Computed values

digallium pentatelluride (Ga$_2$Te$_5$) [Cmc2$_1$]; r2SCAN and r2SCAN+rVV10; highest LO frequency of the IR-active modes: 250 1/cm
alpha-Cu$_2$BaSe$_2$; r2SCAN; highest LO frequency of the IR-active modes: 193 1/cm
LaO(O2) [Cmcm]; r2SCAN and PBEsol; highest LO frequency of the IR-active modes: 1029 1/cm
PrP$_3$O$_9$·3H$_2$O [P$\bar{6}$]; r2SCAN; highest LO frequency of the IR-active modes: 3748 1/cm
Sr$_3$ScB$_3$O$_9$ [R$\bar{3}$]; r2SCAN; highest LO frequency of the IR-active modes: 1350 1/cm
Fe$_2$Cs$_3$S$_4$ [Pnma]; r2SCAN+rVV10 and HSE06; highest LO frequency of the IR-active modes: 366 1/cm
Bi$_2$ZnCaSr [Cmc2$_1$]; r2SCAN and r2SCAN+rVV10; highest LO frequency of the IR-active modes: 230 1/cm
La2AlCrO6 [C2/m]; r2SCAN+U and HSE06; highest LO frequency of the IR-active modes: 736 1/cm